First-principles data

1. Au2 In1 Ni2 [P3m1]: PBEsol calculated band gap 0.00 eV
2. LiCuS [P63/mmc], +2% biaxial strain in the (0001) plane: r2SCAN volume 15.1 Å³ per atom
3. SnMoS2Se2 [P3m1], +1.6% biaxial strain in the (0001) plane, other dimensions held: WC density of states within about 0.2 eV of the Fermi level 0.242 states/eV per atom
4. SnPbSi6 [R3m]: PBE lowest optical phonon at the zone centre (negative if imaginary) 52.10 cm⁻¹